Relaxed structures from a DFT study of interstitial Mg at the perfect screw dislocation in BN (F-43m)

They can include metastable forms and reference structures, such as a clean host or a free molecule. Learned potentials proposed many of the starting structures, and made any amorphous part.

The defect in the dipole's cell (B288MgN288), relaxed in r2SCAN:
577
Lattice="13.5706 -12.5353 1.2763 13.1723 12.5353 -1.2763 0 0 10.2107" pbc="T T T"
N 7.912 5.947 -0.546
B 16.786 4.486 -0.352
N 16.785 6.041 -0.368
B 9.395 6.473 -0.427
B 18.266 6.566 -0.445
N 9.404 8.023 -0.379
N 10.884 3.881 -0.342
N 15.318 3.942 -0.294
B 12.357 4.421 -0.306
N 12.352 5.985 -0.318
B 13.823 6.527 -0.302
N 13.816 8.091 -0.268
B 10.87 8.571 -0.288
B 15.283 8.631 -0.27
N 13.874 1.832 -0.182
B 15.329 2.378 -0.227
N 10.871 10.135 -0.19
N 15.264 10.196 -0.187
B 12.313 10.683 -0.132
B 9.505 0.192 -0.003
B 25.089 0.234 0.042
B 2.737 0.29 0.034
N 8.15 -0.388 0.228
B 7.047 0.385 0.249
N 2.705 1.855 0.175
B 4.158 2.399 0.259
N 4.161 3.949 0.347
B 8.082 -1.858 0.466
N 7.132 1.856 0.522
B 22.039 2.351 0.467
N 22.023 3.909 0.499
B 5.644 4.463 0.474
B 20.028 -4.023 0.643
N 20.536 1.898 0.718
B 7.165 6.468 0.683
B 6.576 -3.893 0.758
N 6.572 -2.334 0.808
B 8.658 2.317 0.808
N 8.652 3.872 0.792
B 19.012 4.487 0.791
N 19.016 6.035 0.778
N 5.089 -4.412 0.858
N 20.177 -2.588 0.892
N 17.534 3.965 0.902
B 10.139 4.397 0.888
N 10.136 5.955 0.885
B 11.611 6.495 0.948
B 16.039 6.556 0.935
B 21.566 -1.986 1.042
B 17.532 2.413 0.976
N 13.104 3.91 0.992
B 14.572 4.452 0.98
N 14.567 6.016 0.965
N 11.608 8.058 0.99
N 16.033 8.117 0.967
B 13.072 8.602 1.029
B 3.548 -1.8 1.09
N 21.507 -0.406 1.14
N 19.075 -0.107 1.133
B 20.449 0.465 1.077
N 11.66 1.799 1.067
N 16.082 1.86 1.059
B 13.119 2.343 1.061
N 13.057 10.168 1.115
B 14.509 10.713 1.139
N 14.673 -0.254 1.25
B 11.714 0.226 1.244
B 16.117 0.288 1.188
N 10.286 -0.319 1.323
N 25.845 -0.282 1.274
N 3.493 -0.23 1.262
B 22.885 0.191 1.315
B 0.542 0.263 1.311
B 4.918 0.325 1.341
N 13.26 -2.367 1.437
B 14.725 -1.823 1.387
N 11.86 -10.729 1.483
B 13.32 -10.188 1.479
B 13.272 -3.929 1.528
N 17.756 -2.359 1.542
B 10.295 -1.878 1.506
N 4.905 1.878 1.534
N 13.303 -8.623 1.554
B 14.773 -8.085 1.559
N 14.769 -6.523 1.581
B 11.806 -6.026 1.621
B 16.245 -5.991 1.606
N 11.801 -4.469 1.588
N 16.243 -4.43 1.575
B 17.726 -3.927 1.625
N 22.801 1.782 1.604
B 10.335 -8.112 1.68
N 10.326 -6.555 1.697
N 8.835 -2.418 1.685
B 6.368 2.403 1.722
N 19.225 -6.532 1.785
B 8.83 -3.947 1.759
B 19.253 -2.103 1.814
N 6.395 3.932 1.804
B 7.333 -5.992 1.935
N 7.332 -4.44 1.946
B 21.262 4.449 1.859
N 20.756 -4.555 2.005
N 19.762 3.958 2.018
B 7.901 4.41 1.993
N 7.906 5.952 2.014
B 19.734 2.43 2.086
B 9.393 6.473 2.132
B 18.265 6.565 2.106
B 22.239 -4.01 2.16
B 4.336 -3.889 2.198
N 9.429 1.771 2.23
N 18.276 1.894 2.245
N 10.885 3.88 2.212
B 12.358 4.419 2.246
B 16.784 4.484 2.198
N 12.353 5.983 2.235
N 16.785 6.04 2.181
N 9.396 8.025 2.178
N 22.279 -2.454 2.281
N 4.316 -2.32 2.283
B 5.783 -1.789 2.25
B 10.899 2.311 2.279
B 15.326 2.374 2.323
N 15.317 3.94 2.255
B 13.824 6.526 2.25
N 13.818 8.09 2.285
B 10.865 8.57 2.269
B 15.284 8.631 2.283
B 23.705 -1.887 2.39
B 18.293 0.314 2.394
N 13.87 1.829 2.366
N 10.86 10.135 2.369
N 15.265 10.196 2.366
B 12.307 10.683 2.425
N 1.295 -0.255 2.546
N 23.66 -0.318 2.538
N 5.693 -0.204 2.541
N 16.868 -0.235 2.493
B 9.504 0.191 2.548
B 13.909 0.259 2.494
N 12.468 -0.287 2.55
B 25.087 0.232 2.595
B 2.737 0.29 2.587
N 14.072 -10.705 2.717
B 15.528 -10.163 2.75
N 15.467 -2.344 2.706
B 12.496 -1.854 2.689
B 16.934 -1.813 2.696
N 2.705 1.855 2.728
B 11.098 -10.212 2.83
N 15.517 -8.602 2.828
N 14.014 -4.447 2.819
B 15.486 -3.911 2.807
N 11.042 -2.398 2.78
N 8.149 -0.388 2.78
B 7.046 0.385 2.803
B 4.159 2.399 2.812
N 11.08 -8.643 2.902
B 12.555 -8.109 2.86
B 16.987 -8.067 2.885
N 12.548 -6.546 2.879
N 16.987 -6.512 2.914
B 14.022 -6.01 2.853
B 11.05 -3.952 2.873
N 4.162 3.951 2.902
B 9.577 -6.028 3.018
B 18.472 -6 3.004
N 9.575 -4.482 2.992
N 18.474 -4.449 2.991
B 8.081 -1.859 3.018
B 22.024 2.334 3.023
B 5.644 4.467 3.03
N 8.086 -6.534 3.143
N 7.133 1.856 3.075
N 22.013 3.898 3.052
B 19.982 -3.982 3.177
N 19.963 -2.398 3.177
B 7.145 6.509 3.22
B 6.575 -3.894 3.309
N 20.504 1.862 3.273
N 8.651 3.875 3.344
B 19.007 4.492 3.342
N 19.014 6.039 3.33
N 5.088 -4.412 3.41
N 6.571 -2.334 3.36
B 8.658 2.317 3.362
B 10.14 4.398 3.441
N 10.136 5.957 3.436
B 21.476 -1.882 3.485
B 17.519 2.42 3.519
N 13.104 3.909 3.544
N 17.527 3.972 3.451
B 14.571 4.452 3.531
N 14.568 6.015 3.517
B 11.611 6.496 3.5
B 16.039 6.556 3.487
N 11.608 8.058 3.54
N 16.034 8.117 3.519
B 3.549 -1.8 3.643
B 20.408 0.379 3.557
N 11.659 1.797 3.619
N 16.067 1.864 3.606
B 13.117 2.342 3.612
B 13.073 8.602 3.581
N 21.514 -0.395 3.668
N 19.048 -0.201 3.747
B 16.092 0.291 3.736
N 13.058 10.168 3.666
B 14.51 10.713 3.691
N 14.649 -0.255 3.794
N 25.839 -0.284 3.83
N 3.493 -0.229 3.815
B 11.711 0.224 3.793
B 14.679 -1.828 3.931
N 10.285 -0.32 3.875
B 22.868 0.197 3.871
B 0.539 0.262 3.865
B 4.919 0.326 3.894
N 11.858 -10.731 4.037
B 13.318 -10.189 4.033
N 13.231 -2.371 3.981
N 13.301 -8.625 4.107
B 14.771 -8.087 4.112
N 14.764 -6.525 4.134
N 11.792 -4.473 4.139
N 16.226 -4.429 4.128
B 13.257 -3.934 4.078
N 17.665 -2.329 4.065
B 10.292 -1.878 4.056
N 4.906 1.88 4.087
B 10.329 -8.118 4.232
N 10.321 -6.56 4.25
B 11.8 -6.031 4.174
B 16.238 -5.991 4.161
B 17.703 -3.904 4.178
N 8.834 -2.419 4.237
B 19.133 -1.81 4.21
N 22.791 1.784 4.159
N 19.221 -6.521 4.337
B 8.828 -3.947 4.311
B 6.369 2.406 4.275
N 6.395 3.938 4.355
B 21.257 4.448 4.41
B 7.331 -5.992 4.488
N 20.71 -4.466 4.521
N 7.331 -4.439 4.498
B 7.897 4.424 4.536
N 7.899 5.978 4.548
B 19.724 2.427 4.622
N 19.758 3.96 4.564
B 22.206 -3.967 4.694
B 16.782 4.489 4.748
N 16.784 6.044 4.733
B 9.389 6.488 4.672
B 18.265 6.568 4.658
N 9.389 8.041 4.71
B 4.337 -3.888 4.75
N 22.191 -2.424 4.787
N 4.317 -2.32 4.835
B 5.784 -1.789 4.803
N 9.429 1.772 4.782
N 18.255 1.917 4.776
B 10.899 2.312 4.831
N 10.886 3.881 4.764
N 15.315 3.943 4.807
B 12.359 4.42 4.799
N 12.354 5.984 4.787
B 13.824 6.526 4.802
N 13.818 8.09 4.837
B 10.86 8.577 4.811
B 15.285 8.631 4.835
B 23.66 -1.878 4.929
B 18.242 0.367 4.931
N 13.866 1.831 4.918
B 15.321 2.379 4.873
N 10.853 10.139 4.903
N 15.265 10.196 4.918
N 16.814 -0.213 5.03
B 13.899 0.26 5.044
B 12.304 10.685 4.968
N 1.295 -0.255 5.098
N 12.462 -0.287 5.104
N 23.638 -0.314 5.095
N 5.694 -0.204 5.093
B 9.505 0.191 5.101
B 2.737 0.291 5.14
N 15.393 -2.342 5.233
B 12.484 -1.854 5.241
B 16.83 -1.813 5.21
B 25.076 0.231 5.151
N 14.07 -10.706 5.27
B 15.527 -10.163 5.303
N 11.037 -2.399 5.334
N 8.15 -0.387 5.334
N 2.706 1.857 5.281
B 11.092 -10.213 5.383
N 15.516 -8.601 5.381
B 12.552 -8.111 5.412
B 16.987 -8.063 5.439
N 12.543 -6.549 5.431
B 14.015 -6.013 5.406
N 13.999 -4.452 5.37
B 11.046 -3.954 5.427
B 15.457 -3.911 5.354
B 7.047 0.386 5.354
B 4.16 2.402 5.365
N 11.076 -8.644 5.455
N 16.984 -6.506 5.466
N 9.573 -4.482 5.545
N 18.452 -4.422 5.529
N 4.163 3.955 5.453
B 9.575 -6.029 5.57
B 18.467 -5.983 5.555
B 8.082 -1.858 5.571
N 7.133 1.859 5.626
B 22.016 2.341 5.572
N 22.011 3.903 5.604
B 5.645 4.475 5.58
N 8.085 -6.534 5.695
B 19.931 -3.888 5.711
N 19.886 -2.319 5.684
N 20.49 1.886 5.817
B 7.147 6.528 5.758
B 6.576 -3.893 5.862
N 6.573 -2.333 5.913
B 8.657 2.321 5.91
N 8.65 3.88 5.889
B 19.008 4.497 5.891
N 19.014 6.042 5.882
N 5.089 -4.41 5.963
B 21.395 -1.857 6.021
N 17.525 3.981 6.002
B 10.138 4.403 5.989
N 10.134 5.964 5.982
B 11.61 6.499 6.049
B 16.039 6.557 6.04
B 20.362 0.408 6.064
B 17.514 2.437 6.065
N 13.104 3.91 6.098
B 14.571 4.454 6.084
N 14.568 6.016 6.07
N 11.606 8.061 6.087
N 16.034 8.118 6.072
B 13.071 8.603 6.13
B 3.549 -1.799 6.196
N 21.464 -0.368 6.229
N 18.957 -0.102 6.198
N 11.66 1.798 6.173
N 16.063 1.875 6.159
B 13.117 2.343 6.166
N 13.055 10.169 6.214
B 14.508 10.713 6.242
B 11.711 0.225 6.348
B 16.076 0.305 6.28
N 10.286 -0.32 6.43
N 14.64 -0.25 6.351
N 25.838 -0.282 6.379
N 3.494 -0.229 6.367
B 22.847 0.204 6.428
B 0.539 0.263 6.416
B 4.919 0.327 6.446
N 13.223 -2.37 6.54
N 17.501 -2.316 6.49
B 14.66 -1.824 6.482
N 11.853 -10.731 6.59
B 13.316 -10.19 6.585
B 13.254 -3.935 6.634
B 10.294 -1.878 6.612
B 18.868 -1.641 6.591
N 4.906 1.88 6.638
N 13.3 -8.625 6.659
B 14.77 -8.086 6.665
N 14.761 -6.526 6.687
B 11.799 -6.031 6.727
B 16.234 -5.988 6.713
N 11.791 -4.473 6.694
N 16.211 -4.429 6.677
B 17.67 -3.875 6.694
N 22.787 1.792 6.71
B 10.328 -8.117 6.785
N 10.321 -6.559 6.803
N 8.835 -2.418 6.791
B 6.369 2.407 6.826
N 19.222 -6.509 6.883
B 8.829 -3.947 6.865
N 6.395 3.939 6.904
B 7.332 -5.99 7.04
B 21.262 4.455 6.962
N 20.725 -4.455 7.061
N 7.332 -4.438 7.051
N 19.762 3.972 7.115
B 7.898 4.424 7.083
N 7.906 5.969 7.096
B 22.212 -3.962 7.227
B 19.734 2.449 7.158
B 9.39 6.487 7.221
B 18.266 6.568 7.212
B 4.337 -3.888 7.303
N 22.231 -2.422 7.315
N 9.429 1.773 7.333
N 18.257 1.943 7.328
N 10.885 3.882 7.315
B 16.784 4.491 7.303
N 12.353 5.986 7.338
N 16.785 6.044 7.288
N 9.397 8.039 7.262
N 4.317 -2.32 7.388
B 5.784 -1.788 7.356
B 18.239 0.412 7.444
B 10.899 2.313 7.384
B 15.323 2.383 7.428
N 15.316 3.945 7.363
B 12.358 4.421 7.351
B 13.823 6.527 7.355
N 13.817 8.091 7.389
B 10.863 8.577 7.361
B 15.284 8.631 7.388
B 23.677 -1.876 7.462
N 13.87 1.833 7.475
N 10.859 10.139 7.454
N 15.264 10.196 7.47
B 12.306 10.685 7.519
N 1.295 -0.255 7.649
N 23.643 -0.309 7.641
N 5.694 -0.204 7.645
N 16.82 -0.196 7.58
B 13.904 0.263 7.602
B 16.819 -1.797 7.731
N 12.467 -0.285 7.663
B 9.505 0.192 7.655
B 25.079 0.235 7.698
B 2.737 0.291 7.692
N 14.071 -10.705 7.822
N 15.398 -2.335 7.799
B 12.491 -1.852 7.802
N 2.706 1.856 7.832
B 11.092 -10.21 7.933
B 15.528 -10.161 7.855
N 15.518 -8.598 7.933
N 14.004 -4.448 7.926
B 15.465 -3.906 7.911
N 11.042 -2.397 7.892
N 8.151 -0.387 7.887
B 7.048 0.386 7.906
B 4.159 2.401 7.916
N 11.077 -8.641 8.006
B 12.553 -8.108 7.965
B 16.99 -8.059 7.99
N 12.545 -6.547 7.985
N 16.99 -6.499 8.016
B 14.018 -6.01 7.96
B 11.05 -3.952 7.982
N 4.163 3.953 8.004
B 9.577 -6.026 8.124
B 18.477 -5.969 8.1
N 9.576 -4.48 8.099
N 18.483 -4.405 8.075
B 8.083 -1.858 8.125
B 22.038 2.353 8.115
B 5.645 4.471 8.13
N 8.087 -6.529 8.248
B 18.979 -1.692 8.231
N 7.133 1.858 8.177
N 22.021 3.911 8.155
B 20.013 -3.929 8.317
N 20.526 1.901 8.341
B 7.167 6.486 8.325
B 6.577 -3.892 8.416
N 8.652 3.877 8.443
B 19.013 4.495 8.447
N 19.016 6.04 8.437
N 5.089 -4.411 8.516
N 20.158 -2.484 8.533
N 6.573 -2.333 8.466
B 20.449 0.44 8.486
B 8.657 2.32 8.462
B 10.138 4.401 8.542
N 10.135 5.961 8.536
B 21.529 -1.936 8.574
B 17.525 2.436 8.622
N 17.53 3.979 8.561
B 14.572 4.454 8.639
N 14.567 6.016 8.624
B 11.609 6.498 8.603
B 16.039 6.556 8.594
N 11.607 8.06 8.642
N 16.033 8.117 8.625
B 3.548 -1.8 8.748
N 19.045 -0.101 8.674
N 11.661 1.799 8.726
N 16.075 1.873 8.719
B 13.119 2.344 8.72
N 13.104 3.911 8.651
B 13.071 8.603 8.684
N 21.512 -0.383 8.786
B 16.098 0.306 8.833
N 13.057 10.169 8.768
B 14.508 10.713 8.795
N 25.84 -0.281 8.93
N 3.493 -0.23 8.919
N 14.662 -0.248 8.913
B 11.714 0.227 8.904
N 17.661 -2.292 9.017
B 14.695 -1.818 9.048
N 10.288 -0.319 8.983
B 22.878 0.203 8.987
B 0.54 0.263 8.967
B 4.919 0.326 8.999
N 11.856 -10.728 9.14
B 13.318 -10.188 9.137
N 13.246 -2.366 9.105
N 13.303 -8.622 9.211
B 14.774 -8.083 9.217
N 14.769 -6.52 9.239
N 11.798 -4.469 9.249
N 16.241 -4.415 9.227
B 13.266 -3.93 9.191
B 17.725 -3.863 9.238
B 10.297 -1.877 9.166
N 4.905 1.878 9.191
B 10.333 -8.111 9.337
B 11.804 -6.027 9.281
B 16.248 -5.98 9.263
N 8.837 -2.417 9.345
N 22.798 1.792 9.261
N 10.325 -6.554 9.356
N 19.228 -6.521 9.436
B 8.831 -3.946 9.418
B 6.368 2.404 9.378
N 6.395 3.932 9.459
B 21.267 4.453 9.516
B 7.334 -5.989 9.594
N 20.767 -4.537 9.644
N 7.333 -4.438 9.604
B 7.902 4.41 9.644
B 19.752 2.426 9.727
N 19.77 3.957 9.669
B 22.238 -3.991 9.802
B 4.336 -3.888 9.856
N 22.279 -2.441 9.919
N 4.316 -2.32 9.941
B 5.783 -1.789 9.909
N 9.429 1.772 9.887
N 18.286 1.912 9.881
B 10.898 2.313 9.937
B 23.7 -1.886 10.035
Mg 20.03 -1.185 9.963
B 18.283 0.384 10.035
N 16.883 -0.212 10.142
N 1.295 -0.255 10.202
N 12.473 -0.285 10.215
N 23.659 -0.313 10.199
N 5.693 -0.205 10.198
B 13.913 0.262 10.158
B 16.977 -1.775 10.275
N 14.071 -10.704 10.374
B 15.528 -10.162 10.407
N 11.047 -2.396 10.444
N 15.498 -2.332 10.363
B 12.501 -1.851 10.356
B 11.098 -10.208 10.487
N 15.518 -8.599 10.485
B 12.557 -8.106 10.517
B 16.99 -8.063 10.542
N 12.551 -6.543 10.537
B 14.027 -6.005 10.511
N 14.023 -4.441 10.478
B 11.054 -3.951 10.534
B 15.501 -3.902 10.464
N 11.082 -8.639 10.559
N 16.991 -6.506 10.568
N 18.493 -4.431 10.639
B 9.579 -6.026 10.677
B 18.478 -5.987 10.652
N 9.578 -4.48 10.652
N 8.088 -6.531 10.801
